Calculated properties

crystal	symmetry	case	theory	remark	EA [eV]
Na4LiI5	Immm	(100) surface, 6.7 Å film	DFT-PBEsol	-	2.40
InGa$_{4}$As$_{4}$Sb(010) slab	Cm, no. 8	8.2 Å film	DFT (r2SCAN)	-	3.84
Mn$_{2}$Ta$_{2}$O$_{7}$(010) slab	C2/m, no. 12	8.9 Å film	DFT (r2SCAN)	not the ground state	2.90
MgVI$_{4}$	-	neutral I-site vacancy (next to 2 Mg and 1 V) in a sheet, 36-atom cell	DFT-PBEsol	-	3.42
MgBiO3	R-3	(11-20) surface, 5.6 Å film	r²SCAN+D3(BJ)-ATM	-	4.94
Ba2AuP	-	(110) film, about 8 Å thick (on the ordered crystal's own axes), with Sb for the outermost P	hybrid DFT (HSE06)	-	2.73
InGa$_{2}$Sb$_{3}$(110) slab	Cmc2$_{1}$, no. 36	8.6 Å film	HISS+SOC	-	3.62
HfW$_{2}$O$_{8}$	P-3m1, no. 164	2D sheet, 1 layer	TASK	-	4.55
ullmannite-type IrSbSe(001) slab	-	12.4 Å film	hybrid DFT (HSE06)	-	4.40
Ba$_{2}$Y$_{2}$O$_{5}$(010) slab	C2/m, no. 12	6.4 Å film	HSE12	-	0.92
Ga5N2P3	Imm2	(100) surface, 5.4 Å film	DFT (LDA)	-	4.73
Sc$_{2}$InN$_{3}$(100) slab	Pmmn, no. 59	9.6 Å film	HSE12	-	3.31
Hf$_{3}$N$_{4}$(10-11) slab	R-3m, no. 166	14.6 Å film	hybrid DFT (HSE06)	-	3.92
SiBiTe3	-	neutral Si-on-Bi antisite in a sheet, 30-atom cell	HSE06+SOC	-	5.01
OsBiSe	P21/c	(010) surface, 16.0 Å film	TPSS	-	4.26
Al3B5N5P3	Cm	sheet, 1 layer	HSE06+D3(BJ)	doubtful	3.68
BSe	R3m	sheet, 4 layers	rVV10	doubtful	3.42
NaSmTe$_{2}$(11-20) slab	R-3m, no. 166	4.5 Å film	DFT (r2SCAN)	-	5.07
PbSe$_{2}$(100) slab	I4/mcm, no. 140	6.4 Å film	DFT (r2SCAN)	-	4.91
In4AlP5	I-4m2	(100) surface, 6.1 Å film	DFT (r2SCAN)	-	4.64
BaCdBiF	-	thin (100)-oriented layer, about 9 Å thick (on the ordered crystal's own axes), with P for the outermost Bi	HISS	-	1.62
BaSiSe$_{3}$(001) slab	C2/m, no. 12	5.3 Å film	hybrid DFT (HSE06)	-	2.25
Sn2GeSi	P21/m	(010) surface, 4.3 Å film, hydrogen-capped	DFT-PBEsol	-	3.21
AuCuF$_{6}$(010) slab	P2$_{1}$/c, no. 14	5.5 Å film	DFT (r2SCAN)	-	8.54